DFT results

compound & case & functional & remark & surface density of contacts between the film's Ca and the electrode's Ru [per nm²] & min. contact length (film Ca to electrode Ru) [Å] & average length of interfacial contacts between Ca atoms of the film and Ru atoms of the electrode [Å] & surface density of contacts between the film's Ca and the electrode's Sr [per nm²] & min. contact length (film Ca to electrode Sr) [Å] & average length of interfacial contacts between Ca atoms of the film and Sr atoms of the electrode [Å] \\
\hline
short-circuited SrRuO3/PbTiO3/SrRuO3 (001) capacitor with a tetragonal P4mm film and RuO2-terminated electrodes & 17 cation planes thick, ending in PbO, cubic perovskite SrRuO3 strained to fit the film, abrupt single-domain model, with Ca in place of all the outermost cations at its top interface, polarized toward the top interface, at the interface that the polarization points toward & r2SCAN+rVV10 & not checked against measurements & 26.6 & 3.21 & 3.21 & 6.6 & 3.76 & 3.76 \\